Calculated properties

polar orthorhombic hafnium oxide (Pca21, orthorhombic), titanium incorporated on the hafnium sublattice, overall spin moment 1 μB when the defect charge is -1, 2 μB when it is -2
functional: DD-r2SCAN
remark: such barriers missed their lab check, and real ones can be far lower
ΔE_b for electron capture, q = -1 (classical, from potential energy curves along the configuration coordinate): 0.05 eV
Marcus activation energy for electron capture by the defect in charge state -1: 0.04 eV

wurtzite GaN (P63mc), Be on Ga's site, net spin 1 μB at charge 0 and 0 μB at charge -1
functional: r²SCAN
remark: one charge would lose its carrier to a band; this level is far from its measurements; such barriers missed their lab check, and real ones can be far lower
ΔE_b for electron capture, q = 0 (classical, from potential energy curves along the configuration coordinate): 0.87 eV

β-Ga2O3 (C2/m), Mn on Ga's site, on the Ga site with 6 O neighbours at a mean 2.00 Å, net spin 4 μB at charge 0 and 5 μB at charge -1
functional: HISS
remark: such barriers missed their lab check, and real ones can be far lower
ΔE_b for electron capture, q = 0 (classical, from potential energy curves along the configuration coordinate): 0.00 eV
Marcus activation energy for electron capture by the defect in charge state 0: 0.00 eV

quartz (silica) (P3221, trigonal), gold interstitial, overall spin moment 1 μB when the defect charge is +2, 0 μB when it is +1
functional: r²SCAN
remark: one charge would lose its carrier to a band; such barriers missed their lab check, and real ones can be far lower
classical hole capture barrier at charge +1 from the configuration coordinate diagram: 0.26 eV

β-silicon nitride, phosphorus incorporated on the silicon sublattice next to a hydrogen interstitial, overall spin moment 1 μB when the defect charge is -1, 0 μB when it is -2
functional: HISS
remark: it has rearranged away from the named sites; one charge is never the lowest (negative U); such barriers missed their lab check, and real ones can be far lower
ΔE_b for electron capture, q = -1 (classical, from potential energy curves along the configuration coordinate): 0.13 eV
Marcus activation energy for electron capture by the defect in charge state -1: 0.06 eV
E_b (Marcus), hole capture, q = -2: 2.16 eV

diamond cubic Si (Fd-3m), Te on Si's site, net spin 1 μB at charge +1 and 0 μB at charge 0
functional: HISS
remark: from an extrapolated curve; such barriers missed their lab check, and real ones can be far lower
ΔE_b for electron capture, q = +1 (classical, from potential energy curves along the configuration coordinate): 0.34 eV

zincblende Si0.5Ge0.5 (F-43m, cubic), germanium self-interstitial, atomically ordered alloy, net magnetization 1 μB/cell (q = +1), 0 μB/cell (q = 0), metastable structure at q = +1
functional: HISS
remark: one charge is never the lowest (negative U); the same atoms are lower as another defect; one vibration describes it poorly; from an extrapolated curve; such barriers missed their lab check, and real ones can be far lower
ΔE_b for electron capture, q = +1 (classical, from potential energy curves along the configuration coordinate): 0.67 eV

InGaZnO4 (IGZO) (P2/m, monoclinic), iridium incorporated on the gallium sublattice, ordered cation arrangement, net magnetization 0 μB (q = +2), 1 μB (q = +1)
functional: HSE06
remark: from an extrapolated curve; such barriers missed their lab check, and real ones can be far lower
ΔE_b for electron capture, q = +2 (classical, from potential energy curves along the configuration coordinate): 0.03 eV